trigonal TiGe3C4 (P3m1) by WC → electron effective mass m* 0.47 m_e